DFT results

O vacancy with 2 neighboring O replaced by 2 N, near the a-SiO₂/a-InGaZnO₄ interface, 6.4 Å deep in a-InGaZnO₄, measured from interface 1 by TASK (remark: one site in one model; the defect moves or rebonds away from this site; an unsure charge correction; the same calculation in HSE06 missed its lab check) → Et − Ev (+6/+5), a-InGaZnO₄ 1.41 eV